Calculated properties

Formula & Space group & Case & Functional & Remark & Result \\
\hline
LaZnSi (lanthanum zinc silicide) & P6$_{3}$/mmc, hexagonal & - & DFT-r2SCAN & - & lattice constant a 4.212 Å; lattice constant c 17.65 Å \\
Au$_{3}$Ag$_{12}$Cu intermetallic & P4/mmm, tetragonal & palladium substituting for gold (site 1 of 2), sublattice concentration 1/6 & optPBE-vdW & doubtful: it includes the strain energy of another functional's geometry & substitution energy -0.01 eV \\
CaZnGa$_{3}$ intermetallic & I4mm, tetragonal & (100) facet, film thickness 8.3 Å & r2SCAN+SOC & - & surface energy 0.91 J/m2 \\
Al$_{3}$As$_{4}$In$_{3}$Sb$_{2}$ & C222, orthorhombic & neutral antimony vacancy, 24-site supercell & DFT-PBEsol & - & theoretical gap between filled and empty levels 0.000 eV \\
SrZrPt$_{2}$ intermetallic & - & (110) thin film, ca. 10 Å thick, in the ordered crystal's own setting, outermost Sr sites occupied by Ba & DFT-PBEsol & - & work function 2.70 eV \\
Ti$_{2}$Pt$_{2}$Pd intermetallic & P4/mbm, tetragonal & - & DFT-r2SCAN & - & lattice constant a 7.351 Å; lattice constant c 2.957 Å \\
L12 Co$_{3}$Ti & Pm$\bar{3}$m, cubic & arsenic substituting for cobalt, sublattice concentration 1/24 & PET-OMat-S (machine-learned potential) & - & substitution energy -0.77 eV \\
In4GaP4As & I-4m2 & - & DFT-r2SCAN & - & lattice constant a 4.132 Å; lattice constant c 29.41 Å \\